Ge on Ga's site next to Li on Ga's site in wurtzite GaN [P63mc] (charge 0, spin 1/2, about Cs symmetry, nucleus: Ga with 4 N at 1.94 to 1.96 Å, 4.36 Å from the atom with the most spin, mean of 2 alike) was studied in PBEsol on HSE06 geometries, where its nuclear quadrupole coupling constant (NQCC) of gallium-69 equals 3.17 MHz and its net unpaired spin inside the atomic Voronoi polyhedron equals 0.001 electrons.

Within HSE06, a substitutional C impurity at the O site in beta-gallia (charge -1, spin 1/2, on the O site with 3 Ga at a mean 1.87 Å, about Cs symmetry, nucleus: Ga with 1 C at 1.87 Å and 3 O at 1.87 to 1.91 Å, 1.87 Å from the atom with the most spin, mean of 2 alike) is found to have a nuclear quadrupole coupling constant (NQCC) of gallium-69 of -46.2 MHz, an EFG asymmetry (Vxx − Vyy)/Vzz of 0.29, a net unpaired spin inside the atomic Voronoi polyhedron of 0.015 electrons, a s-orbital spin population in the atom's PAW sphere of -0.009 electrons, a p-orbital spin population in the atom's PAW sphere of -0.001 electrons and a Nd↑ − Nd↓ in the atom's PAW sphere of 0.015 electrons.